PdNi3 (Pmmm), (110) surface, 8.3 Å film; DFT (LDA) (remark: doubtful: it includes the strain energy of another functional's geometry); surface energy: 2.41 J/m²
La2NiS4 (I4/mmm), (100) surface, 11.7 Å film; PW91 (remark: doubtful: it includes the strain energy of another functional's geometry); surface energy: 0.50 J/m²
orthorhombic Al1 Ga2 N3 (Imm2), (010) slab, 14.2 Å film; DFT-PBEsol; surface energy: 1.95 J/m²
orthorhombic Ca1 Si1 Sr1 (Pnma), (100) slab, 8.1 Å film; DFT-PBE; surface energy: 0.64 J/m²
ScInAlN3 (P3m1), (11-20) surface, 6.3 Å film; PW91 (remark: doubtful: it includes the strain energy of another functional's geometry); surface energy: 1.95 J/m²
dhcp cobalt metal, (0001) slab, 6.0 Å film; MEAM (force field); surface energy: 2.09 J/m² [experimental value: Co (phase not stated): mean surface energy = 1.95 J/m² (at melting point)]
WSiC2 (P3m1), (11-20) surface, 6.2 Å film; PET-OMat-S (machine-learned potential); surface energy: 1.85 J/m²
B20 chromium monosilicide, (001) slab, 11.4 Å film; DFT-PBEsol (remark: doubtful); surface energy: 2.50 J/m²
β-MgPd3 (Pm-3m), (111) slab, 6.8 Å film; MACE-MPA-0 (machine-learned potential); surface energy: 1.22 J/m²
tetragonal N3 Sc2 Y1 (I4/mmm), (110) slab, 6.9 Å film; SevenNet-l3i5 (machine-learned potential); surface energy: 0.90 J/m²
triclinic Bi1 Pd1 Sb1 (P-1), (110) slab, 9.4 Å film; AM05 (remark: doubtful: it includes the strain energy of another functional's geometry); surface energy: 0.54 J/m²
HfPdSi (Pnma), (010) surface, 3.9 Å film; DFT-PBEsol (remark: doubtful: it includes the strain energy of another functional's geometry); surface energy: 2.21 J/m²
PbSi2C3 (Imm2), (100) surface, 6.5 Å film; DFT-PBE; surface energy: 1.99 J/m²
In5N2P2As (I-4m2), (100) surface, 3.9 Å film; SevenNet-0 (machine-learned potential); surface energy: 0.45 J/m²
tetragonal ZrSiS (zirconium silicon sulfide) (P4/nmm), (100) slab, 16.0 Å film; DFT-PBE; surface energy: 1.57 J/m²
monoclinic O7 Sc2 Si1 Ti1 (Cm), (010) slab, 8.7 Å film; DFT-PBE (remark: doubtful: it includes the strain energy of another functional's geometry); surface energy: 1.15 J/m²
monoclinic Ta1 W6 (C2/m), (001) slab, 21.1 Å film; SevenNet-0 (machine-learned potential); surface energy: 3.96 J/m²
monoclinic Cu1 I1 Te2 (P21/c), (110) slab, 8.0 Å film; PW91 (remark: doubtful: it includes the strain energy of another functional's geometry); surface energy: 0.24 J/m²
orthorhombic In1 N3 Sc1 Y1 (Imm2), (010) slab, 7.0 Å film; DFT-PBEsol; surface energy: 1.06 J/m²
purple plague (gold dialuminide) (Fm-3m), (111) slab, 10.4 Å film; PET-OMAD-S (machine-learned potential); surface energy: 1.07 J/m²
tetragonal La1 Sb1 Te1 (P4/nmm), (100) slab, 11.1 Å film; DFT-PBE; surface energy: 0.78 J/m²
trigonal N1 Ti1 W1 (P3m1), (11-20) slab, 7.5 Å film; SevenNet-0 (machine-learned potential); surface energy: 2.41 J/m²
orthorhombic platinum monosilicide (Pnma), (010) slab, 9.1 Å film; DFT-PBEsol; surface energy: 1.85 J/m²
monoclinic Ge1 Sb2 Sn1 Te5 (Cm), (010) slab, 9.1 Å film; DFT-PBEsol; surface energy: 0.28 J/m²
CoNiGeSi (Pmn21), (010) surface, 16.0 Å film; PW91 (remark: doubtful: it includes the strain energy of another functional's geometry); surface energy: 2.01 J/m²
orthorhombic As2 Ni1 Te2 Zn1 (Pmn21), (100) slab, 6.5 Å film; DFT-PBE; surface energy: 0.31 J/m²
orthorhombic Ge2 Hf1 Si2 Ti1 (F222), (110) slab, 8.7 Å film; DFT-PBE; surface energy: 1.79 J/m²
C11b FeAl2, (110) slab, 10.5 Å film; PET-OMat-S (machine-learned potential); surface energy: 1.69 J/m²
hexagonal N6 Nb3 Ta1 V2 (P-62m), (10-10) slab, 4.3 Å film; PET-OMAD-S (machine-learned potential); surface energy: 2.75 J/m²
alpha-cristobalite germanium(IV) oxide, (001) slab, 7.3 Å film; DFT-PBEsol (remark: doubtful: it includes the strain energy of another functional's geometry); surface energy: 1.53 J/m²
FeB-type titanium monosilicide, (100) slab, 6.5 Å film; DFT-PBE (remark: doubtful: it includes the strain energy of another functional's geometry); surface energy: 2.34 J/m²
TiVO4 (I-4m2), (100) surface, 5.6 Å film; DFT-PBE (remark: doubtful: it includes the strain energy of another functional's geometry); surface energy: 0.56 J/m²